Computed values

| compound | space group | system | method | remark | result |
|---|---|---|---|---|---|
| Ta2PTe7I2 | P1 | far pair | HSE06+D3(BJ) | doubtful | calculated widest DOS gap near the Fermi level EF 0.224 eV |
| ZnC4H2O4 | #15 | phosphorus substitutional on carbon (next to 1 H), 12.5% P | MS1 | - | total magnetization of the cell 1 μB; highest spin magnetic moment among all atomic sites 0.323 μB |